Calculated properties

compound & space group & system & method & remark & surface energy [J/m²] \\
\hline
Co1 Fe1 Pt2(1 0 0) surface & I4/mmm & 3.8 Å thick & PBEsol & - & 2.5 \\
Ca4 Fe1 O5(1 0 0) surface & I4/m & 14.7 Å thick & PBEsol & - & 1.0 \\
Gd1 In1 Pd1(10$\bar{1}$0) surface & P$\bar{6}$2m & 6.6 Å thick & PBEsol+SOC & - & 1.4 \\
monoclinic double perovskite Sr$_2$ScNbO$_6$(0 1 0) surface & - & 5.7 Å thick & rev-vdW-DF2 & doubtful: it includes the strain energy of another functional's geometry & 1.3 \\
ScAg4 & I4/m & (110) surface, 13.8 Å film & r2SCAN+SOC & doubtful: it includes the strain energy of another functional's geometry & 1.3 \\
Pb3Sn2SeTe4 & Imm2 & (100) surface, 4.5 Å film & PBEsol & - & 0.3 \\
Sc1 Se4 Y4(1 1 0) surface & I4/m & 12.3 Å thick & HSE06 & doubtful: it includes the strain energy of another functional's geometry & 0.8 \\
ZrTiAg & I4mm & (100) surface, 9.3 Å film & PBEsol & - & 1.9 \\
NbRh2Al3 & P4/mmm & (110) surface, 8.3 Å film & HSEsol+SOC & doubtful: it includes the strain energy of another functional's geometry & 2.2 \\
Heusler TaNi$_2$Ga(1 1 0) surface & - & 10.4 Å thick & r2SCAN+rVV10 & - & 2.4 \\
Cu2 Fe1 Pt3(0 1 0) surface & Cmmm & 5.8 Å thick & PET-OMat-S (machine-learned potential) & - & 1.9 \\
Ru1 Ta3 W2(1 1 0) surface & P4/mmm & 9.0 Å thick & HSEsol & doubtful: it includes the strain energy of another functional's geometry & 3.4 \\
La2 Ni3 Si2(0 0 1) surface & C2/m & 5.9 Å thick & WC & doubtful: it includes the strain energy of another functional's geometry & 1.9 \\
B2 C2 Sr1(1 0 0) surface & P4/mbm & 5.4 Å thick & r2SCAN+D3(BJ)-ATM+SOC & doubtful: it includes the strain energy of another functional's geometry & 2.1 \\
Ba2 In1 Mg6(1 0 0) surface & C2/m & 10.6 Å thick & PET-OMat-S (machine-learned potential) & - & 0.4 \\
In1 Mg3 Zn2(1 1 0) surface & P4/mmm & 9.2 Å thick & HISS & doubtful: it includes the strain energy of another functional's geometry & 0.7 \\